When Sr2YbCu2O4Cl2 (space group I4/mmm, No. 139) is calculated with r²SCAN+U, the Cl-site Vzz is -0.42 ×10²¹ V/m², the asymmetry parameter η of the Cl EFG tensor is 0.06, the unsigned quadrupole coupling constant (QCC) of Cl is 0.839 MHz and the highest Cl NQR frequency is 0.420 MHz.

When CrGePO (space group P4/nmm, No. 129) is calculated with DFT (r2SCAN), the computed energy band gap is 0.00 eV.

We ran DFT (r2SCAN) on TaNi2Cu (space group I4/mmm, No. 139) and found that its maximum ρλ over the transport axes is 24.8 ×10⁻¹⁶ Ω m².

When La2Pd8Sb (space group Amm2, No. 38) is calculated with DFT (r2SCAN), the D(EF) with spin-orbit interaction is 0.38 per eV per atom.